formula; case; theory; result
adsorbed NH2 on Mo(321); -; rev-vdW-DF2; "net Bader charge of the adsorbate -0.51 e; ΔΦ_ads at an area of 1.11 nm² per adsorbate -0.33 eV; largest harmonic frequency of the adsorbed species 3423 cm⁻¹"
BuNH2 adsorbed on α-cristobalite SiO2(101) with 4.9 single silanols per nm²; molecularly adsorbed at 0.61 per nm²; r²SCAN+rVV10; "net Bader charge of the adsorbate 0.12 e; ΔE_vac on adsorption -0.40 eV"
cyclo-CCCHCHCHCH adsorbed on Ru(10-11); -; rev-vdW-DF2; "net Bader charge of the adsorbate -0.76 e; ΔΦ_ads at an area of 0.93 nm² per adsorbate -0.63 eV; largest harmonic frequency of the adsorbed species 3071 cm⁻¹"
adsorbed CHC(CF)O on Cu(111); -; rev-vdW-DF2; "net Bader charge of the adsorbate -0.91 e; ΔΦ_ads at an area of 0.9 nm² per adsorbate 0.97 eV; largest harmonic frequency of the adsorbed species 2888 cm⁻¹"